First-principles data

Formula  Space group  Case  Method  Remark  Result
monoclinic lithium tetrafluoroaurate  C2/c, #15  lithium-on-gold antisite  DD-RSH-CAM  further charges may be stable  (−/0) thermodynamic transition level above the valence band edge 4.17 eV; (−/0) thermodynamic transition level below the conduction band edge 3.86 eV; (2−/−) thermodynamic transition level above the valence band edge 4.71 eV; (2−/−) thermodynamic transition level below the conduction band edge 3.32 eV
2H-tungsten(IV) selenide  P6$_{3}$/mmc, #194  fluorine interstitial  hybrid DFT (HSE06)  -  (−/0) thermodynamic transition level above the valence band edge 0.09 eV; (−/0) thermodynamic transition level below the conduction band edge 1.43 eV
orthorhombic ZnSr$_{2}$O$_{3}$  Pnma, #62  hydrogen interstitial  hybrid DFT (HSE06)  -  (−/+) thermodynamic transition level above the valence band edge 3.43 eV; (−/+) thermodynamic transition level below the conduction band edge 0.86 eV
BiInS3  Pnma  Mg on In's site  DD-RSH-CAM  -  (−/+) thermodynamic transition level above the valence band edge 0.74 eV; (−/+) thermodynamic transition level below the conduction band edge 1.55 eV
monoclinic Cd$_{3}$O$_{2}$S  Cc, #9  vacant oxygen site, crystallographic site 4a located at 0.41, 0.26, 0.64  hybrid DFT (HSE06)  further charges may be stable  (+/2+) thermodynamic transition level above the valence band edge 1.09 eV; (+/2+) thermodynamic transition level below the conduction band edge 0.05 eV; (0/+) thermodynamic transition level above the valence band edge 1.13 eV; (0/+) thermodynamic transition level below the conduction band edge 0.01 eV
monoclinic GaSr$_{2}$SiP  P2$_{1}$/m, #11  magnesium dopant on a gallium site  hybrid DFT (HSE06)  -  (−/0) thermodynamic transition level above the valence band edge 0.00 eV; (−/0) thermodynamic transition level below the conduction band edge 0.44 eV
orthorhombic BaF2  Pnma  interstitial F  r²SCAN with HSE06 band edges  -  (0/+) thermodynamic transition level above the valence band edge 0.99 eV; (0/+) thermodynamic transition level below the conduction band edge 8.12 eV; (−/0) thermodynamic transition level above the valence band edge 2.25 eV; (−/0) thermodynamic transition level below the conduction band edge 6.87 eV
K4BeP2  R-3m  O on P's site  hybrid DFT (HSE06)  -  (0/+) thermodynamic transition level above the valence band edge 1.63 eV; (0/+) thermodynamic transition level below the conduction band edge 0.26 eV